Simulation summary

crystal & symmetry & system & method & remark & result \\
\hline
triclinic Si5CGe4 & P1, no. 1 & As-on-Ge substitution (site 4 of 4), 1-in-12 replacement & GGA-PBEsol & - & electronic DOS in a window of about ±0.4 eV centered on the Fermi energy 0.112 states/eV per atom \\
tetragonal TaNb7 & I4/mmm, no. 139 & neutral Ta-on-Nb antisite (site 1 of 3), 32-site supercell & r²SCAN & - & electronic DOS in a window of about ±0.4 eV centered on the Fermi energy 1.372 states/eV per atom \\
tetragonal TiPd2Zn & I4/mmm, no. 139 & Cd-on-Zn substitution, 20% Cd substitution & WC & doubtful: the average over energy may be far from the value at the Fermi level itself, and can even change the other way & electronic DOS in a window of about ±0.4 eV centered on the Fermi energy 0.769 states/eV per atom \\
orthorhombic Ca2Pt3PdSi4 & C222, no. 21 & neutral Pt self-interstitial, 30-site supercell & HSE & - & electronic DOS in a window of about ±0.4 eV centered on the Fermi energy 0.327 states/eV per atom \\
cubic Y6In2NO & Fm-3m, no. 225 & neutral In vacancy, 40-site supercell & GGA-PBEsol & - & electronic DOS in a window of about ±0.4 eV centered on the Fermi energy 0.596 states/eV per atom \\
orthorhombic ZrCu4Al8 & Immm, no. 71 & neutral Cu vacancy, 26-site supercell & GGA-PBEsol & - & electronic DOS in a window of about ±0.4 eV centered on the Fermi energy 0.343 states/eV per atom \\
tetragonal CuGa2Te4 & P-42m, no. 111 & - & GGA-PBEsol & - & electronic DOS in a window of about ±0.4 eV centered on the Fermi energy 0.456 states/eV per atom \\
kotulskite (palladium monotelluride) & - & Ir-on-Pd substitution, 1-in-16 replacement & HSE & - & electronic DOS in a window of about ±0.4 eV centered on the Fermi energy 0.397 states/eV per atom \\
RuRhCo & I4mm & neutral Ru vacancy, 27-atom cell & GGA-PBEsol & - & electronic DOS in a window of about ±0.4 eV centered on the Fermi energy 1.372 states/eV per atom; spin polarization P close to the Fermi level -6.38 %; largest atomic spin magnetic moment 1.313 Bohr magnetons \\
cubic YPtAuIn & F-43m, no. 216 & neutral Pt-on-Y antisite, 32-site supercell & GGA-PBEsol & - & electronic DOS in a window of about ±0.4 eV centered on the Fermi energy 0.442 states/eV per atom \\
hexagonal TiCoSi & P-62m, no. 189 & - & GGA-PBEsol & doubtful: the average over energy may be far from the value at the Fermi level itself, and can even change the other way & electronic DOS in a window of about ±0.4 eV centered on the Fermi energy 0.714 states/eV per atom \\
cubic Ag7Sn & Fm-3m, no. 225 & - & optB86b-vdW & doubtful & electronic DOS in a window of about ±0.4 eV centered on the Fermi energy 0.299 states/eV per atom \\